{"formula": "amorphous In-Ga-Zn oxide (In:Ga:Zn = 3:1:1)", "case": "In atom (neighbours O at 2.06, 2.11, 2.14, 2.16 and 2.20 Å; nearest metal In at 3.20 Å; 4.74 Å from the defect) at an O vacancy (charge +1; the missing O was bonded to 3 In and 1 Ga; nearest metals In at 1.9 Å, Ga at 2.0 Å, In at 2.7 Å, In at 2.7 Å and In at 3.6 Å)", "xc": "r2SCAN meta-GGA", "remark": "not checked against measurements; a learned potential made the glass; this method's Ga and In couplings were 30 to 70% too small in two measured radicals; the isotropic part lacks core polarization; this form is never the stable one in HSE06", "a_iso(¹¹⁵In) [MHz]": 88.1, "principal value of A(¹¹⁵In) with the smallest magnitude [MHz]": 85.6, "principal hyperfine parameter Aii of ¹¹⁵In (second largest in magnitude) [MHz]": 86.2, "¹¹⁵In HFCC (largest-magnitude principal component) [MHz]": 92.4}
{"formula": "amorphous 2:1:2 indium-gallium-zinc oxide", "case": "In atom (neighbours O at 2.05, 2.16, 2.16, 2.18 and 2.39 Å; nearest metal Zn at 3.05 Å; 2.12 Å from the defect) at an O vacancy (charge +1; the missing O was bonded to 2 In and 1 Ga; nearest metals In at 1.7 Å, In at 2.1 Å, Ga at 2.1 Å, Ga at 3.2 Å and Zn at 3.4 Å)", "xc": "LAK on r²SCAN geometries", "remark": "not checked against measurements; a learned potential made the glass; it may ionize in a larger cell; the isotropic part lacks core polarization; this form is never the stable one in HSE06", "a_iso(¹¹⁵In) [MHz]": 748, "principal value of A(¹¹⁵In) with the smallest magnitude [MHz]": 703, "principal hyperfine parameter Aii of ¹¹⁵In (second largest in magnitude) [MHz]": 708, "¹¹⁵In HFCC (largest-magnitude principal component) [MHz]": 833}
{"formula": "amorphous 1:1:4 indium-gallium-zinc oxide", "case": "In atom (neighbours O at 2.06, 2.14, 2.15, 2.16 and 2.36 Å; nearest metal Zn at 2.99 Å; 5.03 Å from the defect) at an O vacancy (charge +1; the missing O was bonded to 4 Zn; nearest metals Zn at 1.9 Å, Zn at 2.1 Å, Zn at 2.3 Å, Zn at 3.1 Å and In at 3.5 Å)", "xc": "HSE06 on r²SCAN geometries", "remark": "not checked against measurements; a learned potential made the glass; this method's Ga and In couplings were 30 to 70% too small in two measured radicals; the isotropic part lacks core polarization; this form is never the stable one in HSE06", "a_iso(¹¹⁵In) [MHz]": 54.8, "principal value of A(¹¹⁵In) with the smallest magnitude [MHz]": 53.5, "principal hyperfine parameter Aii of ¹¹⁵In (second largest in magnitude) [MHz]": 53.8, "¹¹⁵In HFCC (largest-magnitude principal component) [MHz]": 57.1}
{"formula": "amorphous In-Ga-Zn oxide (In:Ga:Zn = 1:1:2)", "case": "In atom (neighbours O at 2.06, 2.12, 2.14 and 2.37 Å; nearest metal Zn at 2.80 Å; 1.93 Å from the defect) with the most spin in its sphere at an O vacancy holding one H (charge 0; as H on metal; the missing O was bonded to 2 Ga and 1 Zn; nearest metals In at 1.9 Å, Zn at 2.2 Å, Ga at 2.7 Å, In at 3.0 Å and Ga at 3.1 Å)", "xc": "r2SCAN meta-GGA", "remark": "not checked against measurements; a learned potential made the glass; it may ionize in a larger cell; this method's Ga and In couplings were 30 to 70% too small in two measured radicals; the isotropic part lacks core polarization; this form is never the stable one in HSE06", "a_iso(¹¹⁵In) [MHz]": 4017, "principal value of A(¹¹⁵In) with the smallest magnitude [MHz]": 3939, "principal hyperfine parameter Aii of ¹¹⁵In (second largest in magnitude) [MHz]": 3945, "¹¹⁵In HFCC (largest-magnitude principal component) [MHz]": 4168}
{"formula": "amorphous InGaZnO4", "case": "In atom (neighbours O at 2.05, 2.08, 2.12, 2.13 and 2.45 Å; nearest metal Ga at 3.03 Å; 4.11 Å from the defect) at an O vacancy (charge +1; the missing O was bonded to 1 In and 3 Zn; nearest metals Zn at 2.0 Å, In at 2.1 Å, Zn at 2.2 Å, Zn at 2.5 Å and Zn at 3.4 Å)", "xc": "HSE06 on r²SCAN geometries", "remark": "not checked against measurements; a learned potential made the glass; it may ionize in a larger cell; this method's Ga and In couplings were 30 to 70% too small in two measured radicals; the isotropic part lacks core polarization; this form is never the stable one in HSE06", "a_iso(¹¹⁵In) [MHz]": 115, "principal value of A(¹¹⁵In) with the smallest magnitude [MHz]": 113, "principal hyperfine parameter Aii of ¹¹⁵In (second largest in magnitude) [MHz]": 114, "¹¹⁵In HFCC (largest-magnitude principal component) [MHz]": 118}
{"formula": "amorphous In-Ga-Zn oxide (In:Ga:Zn = 2:3:1)", "case": "In atom (neighbours O at 2.06, 2.10, 2.16, 2.24, 2.27 and 2.36 Å; nearest metal Ga at 3.15 Å; 5.46 Å from the defect) at an O vacancy (charge +1; the missing O was bonded to 1 In and 2 Ga; nearest metals Ga at 1.7 Å, In at 2.1 Å, Ga at 2.3 Å, Ga at 3.2 Å and Ga at 3.7 Å)", "xc": "HSE06 on r²SCAN geometries", "remark": "not checked against measurements; a learned potential made the glass; this method's Ga and In couplings were 30 to 70% too small in two measured radicals; the isotropic part lacks core polarization; this form is never the stable one in HSE06", "a_iso(¹¹⁵In) [MHz]": 48.6, "principal value of A(¹¹⁵In) with the smallest magnitude [MHz]": 46.3, "principal hyperfine parameter Aii of ¹¹⁵In (second largest in magnitude) [MHz]": 46.5, "¹¹⁵In HFCC (largest-magnitude principal component) [MHz]": 52.9}
{"formula": "amorphous 2:1:3 indium-gallium-zinc oxide", "case": "In atom (neighbours O at 2.11, 2.12, 2.15, 2.21, 2.25 and 2.39 Å; nearest metal Zn at 2.93 Å; 5.15 Å from the defect) at an O vacancy (charge +1; the missing O was bonded to 1 In, 1 Ga and 2 Zn; nearest metals Ga at 1.8 Å, Zn at 2.2 Å, Zn at 2.3 Å, In at 2.5 Å and Zn at 3.5 Å)", "xc": "HSE06 on r²SCAN geometries", "remark": "not checked against measurements; a learned potential made the glass; this method's Ga and In couplings were 30 to 70% too small in two measured radicals; the isotropic part lacks core polarization; this form is never the stable one in HSE06", "a_iso(¹¹⁵In) [MHz]": 40.1, "principal value of A(¹¹⁵In) with the smallest magnitude [MHz]": 37.8, "principal hyperfine parameter Aii of ¹¹⁵In (second largest in magnitude) [MHz]": 38.4, "¹¹⁵In HFCC (largest-magnitude principal component) [MHz]": 44.2}
{"formula": "amorphous 1:2:1 indium-gallium-zinc oxide", "case": "In atom (neighbours O at 2.09, 2.14, 2.14 and 2.14 Å; nearest metal Ga at 3.13 Å; 1.73 Å from the defect) with the most spin in its sphere at an O vacancy holding one H (charge 0; as H on metal; the missing O was bonded to 1 In and 2 Ga; nearest metals In at 1.7 Å, Ga at 1.8 Å, In at 2.7 Å, Ga at 2.8 Å and Ga at 3.3 Å)", "xc": "HSE06 on r²SCAN geometries", "remark": "not checked against measurements; a learned potential made the glass; it may ionize in a larger cell; this method's Ga and In couplings were 30 to 70% too small in two measured radicals; the isotropic part lacks core polarization; this form is never the stable one in HSE06", "a_iso(¹¹⁵In) [MHz]": 2393, "principal value of A(¹¹⁵In) with the smallest magnitude [MHz]": 2328, "principal hyperfine parameter Aii of ¹¹⁵In (second largest in magnitude) [MHz]": 2331, "¹¹⁵In HFCC (largest-magnitude principal component) [MHz]": 2522}
{"formula": "In-Zn-O in the amorphous phase (In:Zn at. ratio 1:5)", "case": "In atom (neighbours O at 2.13, 2.13, 2.14 and 2.24 Å; nearest metal Zn at 2.81 Å; 2.28 Å from the defect) with the most spin in its sphere at an O vacancy holding one H (charge 0; as H on metal; the missing O was bonded to 2 In and 1 Zn; nearest metals In at 2.3 Å, Zn at 2.5 Å, Zn at 2.6 Å, In at 2.7 Å and In at 2.8 Å)", "xc": "HSE06 on r²SCAN geometries", "remark": "not checked against measurements; a learned potential made the glass; the structure isn't a minimum in HSE06; this method's Ga and In couplings were 30 to 70% too small in two measured radicals; the isotropic part lacks core polarization; this form is never the stable one in HSE06", "a_iso(¹¹⁵In) [MHz]": 2593, "principal value of A(¹¹⁵In) with the smallest magnitude [MHz]": 2491, "principal hyperfine parameter Aii of ¹¹⁵In (second largest in magnitude) [MHz]": 2493, "¹¹⁵In HFCC (largest-magnitude principal component) [MHz]": 2794}
{"formula": "amorphous 3:1:2 indium-gallium-zinc oxide", "case": "In atom (neighbours O at 2.03, 2.05, 2.17, 2.19 and 2.43 Å; H at 2.31 Å; nearest metal Zn at 2.91 Å; 2.31 Å from the defect) at interstitial H (charge 0; as H on metal; nearest metals Zn at 1.8 Å, In at 2.3 Å, In at 2.8 Å, Zn at 3.0 Å and Ga at 3.1 Å)", "xc": "r2SCAN meta-GGA", "remark": "a learned potential made the glass; the structure isn't a minimum in HSE06; this method's Ga and In couplings were 30 to 70% too small in two measured radicals; the isotropic part lacks core polarization; this form is never the stable one in HSE06", "a_iso(¹¹⁵In) [MHz]": -143, "principal value of A(¹¹⁵In) with the smallest magnitude [MHz]": -133, "principal hyperfine parameter Aii of ¹¹⁵In (second largest in magnitude) [MHz]": -146, "¹¹⁵In HFCC (largest-magnitude principal component) [MHz]": -150}
{"formula": "In₂O₃ (amorphous)", "case": "In atom (neighbours O at 2.08, 2.13, 2.16, 2.20 and 2.23 Å; nearest metal In at 3.08 Å; 4.96 Å from the defect) at an O vacancy holding one H (charge 0; as H on metal; the missing O was bonded to 3 In; nearest metals In at 2.1 Å, In at 2.5 Å, In at 2.5 Å, In at 3.3 Å and In at 3.6 Å)", "xc": "r2SCAN meta-GGA", "remark": "not checked against measurements; a learned potential made the glass; it may ionize in a larger cell; this method's Ga and In couplings were 30 to 70% too small in two measured radicals; the isotropic part lacks core polarization; this form is never the stable one in HSE06", "a_iso(¹¹⁵In) [MHz]": 107, "principal value of A(¹¹⁵In) with the smallest magnitude [MHz]": 104, "principal hyperfine parameter Aii of ¹¹⁵In (second largest in magnitude) [MHz]": 105, "¹¹⁵In HFCC (largest-magnitude principal component) [MHz]": 113}
{"formula": "amorphous 4:2:3 indium-gallium-zinc oxide", "case": "In atom (neighbours O at 2.07, 2.08, 2.11 and 2.21 Å; nearest metal In at 2.99 Å; 2.19 Å from the defect) at an O vacancy holding one H (charge 0; as H on metal; the missing O was bonded to 2 In and 1 Zn; nearest metals In at 1.8 Å, Zn at 2.0 Å, In at 2.2 Å, In at 3.5 Å and Ga at 3.5 Å)", "xc": "HSE06 on r²SCAN geometries", "remark": "not checked against measurements; a learned potential made the glass; it may ionize in a larger cell; this method's Ga and In couplings were 30 to 70% too small in two measured radicals; the isotropic part lacks core polarization; this form is never the stable one in HSE06", "a_iso(¹¹⁵In) [MHz]": 1345, "principal value of A(¹¹⁵In) with the smallest magnitude [MHz]": 1302, "principal hyperfine parameter Aii of ¹¹⁵In (second largest in magnitude) [MHz]": 1305, "¹¹⁵In HFCC (largest-magnitude principal component) [MHz]": 1428}
{"formula": "amorphous 1:3:2 indium-gallium-zinc oxide", "case": "In atom (neighbours O at 2.04, 2.10, 2.14, 2.15 and 2.23 Å; nearest metal Ga at 3.01 Å; 4.62 Å from the defect) at an O vacancy (charge +1; the missing O was bonded to 1 In and 2 Ga; nearest metals Ga at 1.8 Å, Ga at 1.8 Å, In at 2.5 Å, Ga at 3.0 Å and Zn at 3.2 Å)", "xc": "r2SCAN meta-GGA", "remark": "not checked against measurements; a learned potential made the glass; this method's Ga and In couplings were 30 to 70% too small in two measured radicals; the isotropic part lacks core polarization; this form is never the stable one in HSE06", "a_iso(¹¹⁵In) [MHz]": 36.9, "principal value of A(¹¹⁵In) with the smallest magnitude [MHz]": 35.5, "principal hyperfine parameter Aii of ¹¹⁵In (second largest in magnitude) [MHz]": 35.7, "¹¹⁵In HFCC (largest-magnitude principal component) [MHz]": 39.4}
{"formula": "In-Ga-O in the amorphous phase (In:Ga at. ratio 1:5)", "case": "In atom (neighbours O at 2.13, 2.14, 2.16, 2.17, 2.22 and 2.43 Å; nearest metal Ga at 3.06 Å; 3.64 Å from the defect) at an O vacancy (charge +1; the missing O was bonded to 3 Ga; nearest metals Ga at 1.5 Å, Ga at 2.4 Å, Ga at 2.7 Å, Ga at 2.8 Å and Ga at 3.1 Å)", "xc": "r2SCAN meta-GGA", "remark": "not checked against measurements; a learned potential made the glass; it may ionize in a larger cell; this method's Ga and In couplings were 30 to 70% too small in two measured radicals; the isotropic part lacks core polarization; this form is never the stable one in HSE06", "a_iso(¹¹⁵In) [MHz]": 130, "principal value of A(¹¹⁵In) with the smallest magnitude [MHz]": 128, "principal hyperfine parameter Aii of ¹¹⁵In (second largest in magnitude) [MHz]": 129, "¹¹⁵In HFCC (largest-magnitude principal component) [MHz]": 134}
{"formula": "amorphous 5:1:3 indium-gallium-zinc oxide", "case": "In atom (neighbours O at 2.12, 2.19, 2.21, 2.26 and 2.26 Å; nearest metal In at 3.11 Å; 2.02 Å from the defect) with the most spin in its sphere at an O vacancy (charge +1; the missing O was bonded to 4 In; nearest metals In at 2.0 Å, In at 2.0 Å, In at 2.3 Å, In at 3.6 Å and In at 3.7 Å)", "xc": "LAK on r²SCAN geometries", "remark": "not checked against measurements; a learned potential made the glass; it may ionize in a larger cell; the isotropic part lacks core polarization; this form is never the stable one in HSE06", "a_iso(¹¹⁵In) [MHz]": 1383, "principal value of A(¹¹⁵In) with the smallest magnitude [MHz]": 1334, "principal hyperfine parameter Aii of ¹¹⁵In (second largest in magnitude) [MHz]": 1336, "¹¹⁵In HFCC (largest-magnitude principal component) [MHz]": 1479}
{"formula": "In-Ga-O in the amorphous phase (In:Ga at. ratio 2:1)", "case": "In atom (neighbours O at 2.10, 2.15, 2.19, 2.23, 2.25 and 2.27 Å; nearest metal Ga at 2.99 Å; 4.2 Å from the defect) at an O vacancy (charge +1; the missing O was bonded to 4 In; nearest metals In at 2.1 Å, In at 2.1 Å, In at 2.4 Å, In at 2.4 Å and Ga at 3.8 Å)", "xc": "r2SCAN meta-GGA", "remark": "not checked against measurements; a learned potential made the glass; it may ionize in a larger cell; this method's Ga and In couplings were 30 to 70% too small in two measured radicals; the isotropic part lacks core polarization", "a_iso(¹¹⁵In) [MHz]": 98.0, "principal value of A(¹¹⁵In) with the smallest magnitude [MHz]": 95.0, "principal hyperfine parameter Aii of ¹¹⁵In (second largest in magnitude) [MHz]": 95.0, "¹¹⁵In HFCC (largest-magnitude principal component) [MHz]": 103}
{"formula": "amorphous 4:1:1 indium-gallium-zinc oxide", "case": "In atom (neighbours O at 2.04, 2.07, 2.10, 2.12 and 2.23 Å; nearest metal In at 3.19 Å; 2.45 Å from the defect) at an O vacancy (charge +1; the missing O was bonded to 3 In and 1 Zn; nearest metals In at 2.0 Å, In at 2.3 Å, Zn at 2.4 Å, In at 2.4 Å and Zn at 3.2 Å)", "xc": "LAK on r²SCAN geometries", "remark": "not checked against measurements; a learned potential made the glass; it may ionize in a larger cell; the isotropic part lacks core polarization; this form is never the stable one in HSE06", "a_iso(¹¹⁵In) [MHz]": 76.0, "principal value of A(¹¹⁵In) with the smallest magnitude [MHz]": 74.0, "principal hyperfine parameter Aii of ¹¹⁵In (second largest in magnitude) [MHz]": 75.0, "¹¹⁵In HFCC (largest-magnitude principal component) [MHz]": 80.0}
{"formula": "In-Ga-O in the amorphous phase (In:Ga at. ratio 1:1)", "case": "In atom (neighbours O at 2.10, 2.12, 2.18, 2.24, 2.26 and 2.44 Å; nearest metal Ga at 3.06 Å; 4.8 Å from the defect) at an O vacancy holding one H (charge 0; as H on metal; the missing O was bonded to 1 In and 2 Ga; nearest metals In at 1.6 Å, Ga at 2.0 Å, Ga at 2.7 Å, Ga at 3.5 Å and In at 3.7 Å)", "xc": "LAK on r²SCAN geometries", "remark": "not checked against measurements; a learned potential made the glass; the isotropic part lacks core polarization; this form is never the stable one in HSE06", "a_iso(¹¹⁵In) [MHz]": 39.2, "principal value of A(¹¹⁵In) with the smallest magnitude [MHz]": 36.5, "principal hyperfine parameter Aii of ¹¹⁵In (second largest in magnitude) [MHz]": 37.2, "¹¹⁵In HFCC (largest-magnitude principal component) [MHz]": 43.8}
{"formula": "In-Zn-O in the amorphous phase (In:Zn at. ratio 1:2)", "case": "In atom (neighbours O at 2.05, 2.12, 2.17 and 2.20 Å; nearest metal Zn at 2.93 Å; 2.05 Å from the defect) at an O vacancy (charge +1; the missing O was bonded to 1 In and 2 Zn; nearest metals Zn at 1.9 Å, Zn at 1.9 Å, In at 2.1 Å, Zn at 3.3 Å and Zn at 3.4 Å)", "xc": "HSE06 on r²SCAN geometries", "remark": "not checked against measurements; a learned potential made the glass; this method's Ga and In couplings were 30 to 70% too small in two measured radicals; the isotropic part lacks core polarization; this form is never the stable one in HSE06", "a_iso(¹¹⁵In) [MHz]": 734, "principal value of A(¹¹⁵In) with the smallest magnitude [MHz]": 694, "principal hyperfine parameter Aii of ¹¹⁵In (second largest in magnitude) [MHz]": 700, "¹¹⁵In HFCC (largest-magnitude principal component) [MHz]": 806}
{"formula": "amorphous 5:1:6 indium-gallium-zinc oxide", "case": "In atom (neighbours O at 2.07, 2.07, 2.09 and 2.13 Å; H at 2.28 Å; nearest metal Zn at 3.22 Å; 2.28 Å from the defect) at interstitial H (charge 0; as H on metal; nearest metals Zn at 1.7 Å, In at 2.3 Å, In at 2.5 Å, In at 3.1 Å and Zn at 3.2 Å)", "xc": "r2SCAN meta-GGA", "remark": "a learned potential made the glass; the structure isn't a minimum in HSE06; this method's Ga and In couplings were 30 to 70% too small in two measured radicals; the isotropic part lacks core polarization; this form is never the stable one in HSE06", "a_iso(¹¹⁵In) [MHz]": -169, "principal value of A(¹¹⁵In) with the smallest magnitude [MHz]": -160, "principal hyperfine parameter Aii of ¹¹⁵In (second largest in magnitude) [MHz]": -173, "¹¹⁵In HFCC (largest-magnitude principal component) [MHz]": -175}
{"formula": "In-Zn-O in the amorphous phase (In:Zn at. ratio 1:3)", "case": "In atom (neighbours O at 2.08, 2.08, 2.09 and 2.09 Å; nearest metal Zn at 3.08 Å; 4.33 Å from the defect) at an O vacancy (charge +1; the missing O was bonded to 1 In and 3 Zn; nearest metals In at 1.9 Å, Zn at 2.0 Å, Zn at 2.1 Å, Zn at 2.3 Å and Zn at 3.4 Å)", "xc": "r2SCAN meta-GGA", "remark": "not checked against measurements; a learned potential made the glass; it may ionize in a larger cell; this method's Ga and In couplings were 30 to 70% too small in two measured radicals; the isotropic part lacks core polarization; this form is never the stable one in HSE06", "a_iso(¹¹⁵In) [MHz]": 130, "principal value of A(¹¹⁵In) with the smallest magnitude [MHz]": 128, "principal hyperfine parameter Aii of ¹¹⁵In (second largest in magnitude) [MHz]": 129, "¹¹⁵In HFCC (largest-magnitude principal component) [MHz]": 132}
{"formula": "In-Ga-O in the amorphous phase (In:Ga at. ratio 3:1)", "case": "In atom (neighbours O at 2.04, 2.06, 2.07 and 2.07 Å; nearest metal In at 3.42 Å; 2.53 Å from the defect) at an O vacancy (charge +1; the missing O was bonded to 2 In and 1 Ga; nearest metals Ga at 1.8 Å, In at 2.5 Å, In at 2.6 Å, Ga at 2.9 Å and In at 3.6 Å)", "xc": "LAK on r²SCAN geometries", "remark": "not checked against measurements; a learned potential made the glass; it may ionize in a larger cell; the isotropic part lacks core polarization; this form is never the stable one in HSE06", "a_iso(¹¹⁵In) [MHz]": 50.0, "principal value of A(¹¹⁵In) with the smallest magnitude [MHz]": 42.0, "principal hyperfine parameter Aii of ¹¹⁵In (second largest in magnitude) [MHz]": 44.0, "¹¹⁵In HFCC (largest-magnitude principal component) [MHz]": 64.0}
{"formula": "amorphous In-Zn oxide (In:Zn = 1:1)", "case": "In atom (neighbours O at 2.09, 2.11, 2.18 and 2.53 Å; nearest metal Zn at 3.16 Å; 2.14 Å from the defect) with the most spin in its sphere at an O vacancy (charge +1; the missing O was bonded to 3 In and 1 Zn; nearest metals In at 2.1 Å, In at 2.5 Å, Zn at 2.6 Å, In at 2.9 Å and Zn at 3.4 Å)", "xc": "LAK on r²SCAN geometries", "remark": "not checked against measurements; a learned potential made the glass; it may ionize in a larger cell; the isotropic part lacks core polarization; this form is never the stable one in HSE06", "a_iso(¹¹⁵In) [MHz]": 4239, "principal value of A(¹¹⁵In) with the smallest magnitude [MHz]": 4156, "principal hyperfine parameter Aii of ¹¹⁵In (second largest in magnitude) [MHz]": 4162, "¹¹⁵In HFCC (largest-magnitude principal component) [MHz]": 4399}
{"formula": "amorphous In-Ga oxide (In:Ga = 1:2)", "case": "In atom (neighbours O at 2.09, 2.18, 2.20 and 2.42 Å; nearest metal Ga at 3.09 Å; 2.07 Å from the defect) with the most spin in its sphere at an O vacancy (charge +1; the missing O was bonded to 1 In and 2 Ga; nearest metals In at 2.1 Å, Ga at 2.3 Å, Ga at 2.4 Å, In at 3.1 Å and Ga at 3.5 Å)", "xc": "r2SCAN meta-GGA", "remark": "not checked against measurements; a learned potential made the glass; this method's Ga and In couplings were 30 to 70% too small in two measured radicals; the isotropic part lacks core polarization; this form is never the stable one in HSE06", "a_iso(¹¹⁵In) [MHz]": 6219, "principal value of A(¹¹⁵In) with the smallest magnitude [MHz]": 6133, "principal hyperfine parameter Aii of ¹¹⁵In (second largest in magnitude) [MHz]": 6137, "¹¹⁵In HFCC (largest-magnitude principal component) [MHz]": 6386}
{"formula": "amorphous In-Ga-Zn oxide (In:Ga:Zn = 3:2:1)", "case": "metal with the most spin at an O vacancy holding one H (charge 0; with one electron trapped on metals)", "xc": "LAK on r²SCAN geometries", "remark": "not checked against measurements; a learned potential made the glass; the isotropic part lacks core polarization; such forms are almost never the stable ones; most sites may ionize in a larger cell", "isotropic ¹¹⁵In hyperfine coupling (mean over 4 sites where that is In) [MHz]": 3695, "¹¹⁵In contact hyperfine constant (min over sites where that atom is In, N = 4) [MHz]": 2139, "¹¹⁵In isotropic hyperfine constant A_iso (highest of the 4 sites at which that atom is In) [MHz]": 5305, "scatter (1σ) of the isotropic ¹¹⁵In hyperfine coupling (over 4 sites where that is In) [MHz]": 1564}